Calculated properties

- SrPd2Ga2 (P4/nmm): r2SCAN meta-GGA colour parameter L* 87, redness (a*) -2, CIELAB b* 11, C* (CIELAB color) 12
- Ti2CrNiIr2Al2 (No. 115): r2SCAN meta-GGA colour parameter L* 76, redness (a*) 1, CIELAB b* 4, C* (CIELAB color) 4